Computed values

CoMnTe₆ (R3̄, rhombohedral); DFT-r2SCAN; bandgap calculated with spin–orbit coupling (SOC) 0.00 eV
BiOTeSe2 (P4/nmm); DFT-HSE06; bandgap calculated with spin–orbit coupling (SOC) 0.00 eV
BaCs₂O₁₂Os₃ (R3̄m, rhombohedral); DFT-HSE06; bandgap calculated with spin–orbit coupling (SOC) 0.12 eV
IrRh₂Zn₉ (P1̄, triclinic); DFT-r2SCAN; bandgap calculated with spin–orbit coupling (SOC) 0.00 eV
O₁₂SrTl₄U₃ (Im3̄m, cubic); DFT-HSE06; bandgap calculated with spin–orbit coupling (SOC) 2.85 eV
SrLa4Pt4 (I4/m); DFT-r2SCAN; bandgap calculated with spin–orbit coupling (SOC) 0.00 eV
Ce₃NpRb₄Te₈ (R3̄m, rhombohedral); r2SCAN+rVV10; bandgap calculated with spin–orbit coupling (SOC) 0.90 eV
Au₂Pb₂Rb (C2/m, monoclinic); DFT-r2SCAN; bandgap calculated with spin–orbit coupling (SOC) 0.00 eV
FeNi₃Pt (P1̄, triclinic); DFT-r2SCAN; bandgap calculated with spin–orbit coupling (SOC) 0.00 eV
As₃AuIr₄La₂ (P4̄m2, tetragonal); DFT-r2SCAN; bandgap calculated with spin–orbit coupling (SOC) 0.00 eV
ordered ScHf₀.₅Zr₀.₅ (R3m, rhombohedral); DFT-r2SCAN; bandgap calculated with spin–orbit coupling (SOC) 0.00 eV
ordered Hf₂Ge₀.₅Si₀.₅ (P4/mcc, tetragonal); DFT-r2SCAN; bandgap calculated with spin–orbit coupling (SOC) 0.00 eV
Hf₆IrRh₅ (Immm, orthorhombic); DFT-r2SCAN; bandgap calculated with spin–orbit coupling (SOC) 0.00 eV
Ag₅Ir₂La₄ (P2/m, monoclinic); DFT-r2SCAN; bandgap calculated with spin–orbit coupling (SOC) 0.00 eV
CaHfSb₂ (R3̄m, rhombohedral); DFT-HSE06; bandgap calculated with spin–orbit coupling (SOC) 0.00 eV
HfMg₂Pd₃ (P4/mmm, tetragonal); DFT-r2SCAN; bandgap calculated with spin–orbit coupling (SOC) 0.00 eV